First-principles data

formula	space group	case	method	calculated band gap [eV]
intermetallic WNbCo6	P4/mmm	(001) plane strained biaxially by +2.4%	r2SCAN	0.00